O adsorbed on clean ZrN(100), coverage 14.3 nm⁻², reaction H2O(g) → O(surface) + H2(g), 0.84 nm² cell by RPBE//r²SCAN+rVV10 (remark: not checked against measurements; a rebuilt layer, which a real surface needn't reach; the slab may be too thin) -> integral reaction energy at this coverage, averaged from zero coverage -0.87 eV
initially bare cubic TaN(100), after replacing 7.8 N per nm² by 3 F each, reaction N(surface) + 3 HF(g) → 3 F(surface) + NH3(g), 0.77 nm² cell by r²SCAN+rVV10 (remark: not checked against measurements; a rebuilt layer, which a real surface needn't reach; r2SCAN+rVV10's magnetism here may be an artefact; the slab may be too thin; the starting surface has a lower form) -> integral reaction energy at this coverage, averaged from zero coverage -4.26 eV, ΔEr averaged over the coverage interval starting at 5.2 nm⁻² and ending at this coverage -4.64 eV
initially bare MgO(100) with 2.8 × 10¹⁴ O cm⁻² replaced by S, reaction O(surface) + 1/2 S2(g) → S(surface) + 1/2 O2(g), 1.41 nm² cell by RPBE//r²SCAN+rVV10 (remark: not checked against measurements) -> integral reaction energy at this coverage, averaged from zero coverage 2.00 eV
Br adsorbed on clean GaAs(110), coverage 3.0 nm⁻², reaction Br(g) → Br(surface), 1.35 nm² cell by RPBE//r²SCAN+rVV10 (remark: r2SCAN+rVV10 missed its lab check on metals; a rebuilt layer, which a real surface needn't reach) -> integral reaction energy at this coverage, averaged from zero coverage -2.35 eV
fluorinated monoclinic HfO2(001) with a bridging F coverage of 7.6 per nm², in which 5.7 O per nm² have been replaced by 2 F each, reaction O(surface) + F2(g) → 2 F(surface) + 1/2 O2(g), 1.05 nm² cell by r²SCAN+rVV10 (remark: not checked against measurements; the starting surface has a lower form) -> integral reaction energy at this coverage, averaged from zero coverage -4.73 eV
Ge(100)-(2×1), with one H on each dimer atom, after adsorbing 0.8 O per nm², reaction 1/2 O2(g) → O(surface), 1.28 nm² cell by HSE06//r²SCAN+rVV10 (remark: r2SCAN+rVV10 missed its lab check on metals) -> integral reaction energy at this coverage, averaged from zero coverage -2.43 eV
SrO-terminated tetragonal SrTiO3(001), initially bare, with 2.5 O per nm² each replaced by 2 Cl, reaction O(surface) + Cl2(g) → 2 Cl(surface) + 1/2 O2(g), 1.21 nm² cell by rev-vdW-DF2//r²SCAN+rVV10 (remark: not checked against measurements; a rebuilt layer, which a real surface needn't reach) -> integral reaction energy at this coverage, averaged from zero coverage -2.20 eV
4H-SiC(000-1) slab whose top C atoms each carry one H, after adsorbing 12.2 H per nm², reaction 1/2 H2(g) → H(surface), 0.98 nm² cell by RPBE//r²SCAN+rVV10 (remark: r2SCAN+rVV10 missed its lab check on metals; a rebuilt layer, which a real surface needn't reach; on the hexagonally stacked one of this polytype's two terraces) -> integral reaction energy at this coverage, averaged from zero coverage 0.17 eV, ΔEr averaged over the coverage interval starting at 8.1 nm⁻² and ending at this coverage 0.07 eV
GaN(10-10), with one NH2 on each top Ga and one H on each top N, after replacing 6.1 NH2 per nm² by Cl, reaction NH2(surface) + HCl(g) → Cl(surface) + NH3(g), 0.99 nm² cell by r²SCAN+rVV10 (remark: not checked against measurements) -> integral reaction energy at this coverage, averaged from zero coverage -0.90 eV, ΔEr averaged over the coverage interval starting at 4.1 nm⁻² and ending at this coverage -0.61 eV
reconstruction of the clean β-phase Si3N4 (0001) face, decorated with 5.3 hydrogen adatoms per nm², reaction 1/2 H2(g) → H(surface), 1.50 nm² cell by rev-vdW-DF2//r²SCAN+rVV10 (remark: not checked against measurements; a rebuilt layer, which a real surface needn't reach; its edge-sharing tetrahedra may be unusually reactive) -> integral reaction energy at this coverage, averaged from zero coverage -1.20 eV, ΔEr averaged over the coverage interval starting at 4.0 nm⁻² and ending at this coverage -0.81 eV
O-covered Rh(111) at a coverage of 12.1 O atoms/nm², starting from the clean surface, reaction O(g) → O(surface), 0.75 nm² cell by r²SCAN+rVV10 (remark: this method missed its lab check; a rebuilt layer, which a real surface needn't reach; r2SCAN+rVV10's magnetism here may be an artefact) -> integral reaction energy at this coverage, averaged from zero coverage -4.59 eV
diamond(111), with one H on each top C atom, after adsorbing 13.7 H per nm², reaction H(g) → H(surface), 0.88 nm² cell by HSE06//r²SCAN+rVV10 (remark: r2SCAN+rVV10 missed its lab check on metals; a rebuilt layer, which a real surface needn't reach) -> integral reaction energy at this coverage, averaged from zero coverage -2.19 eV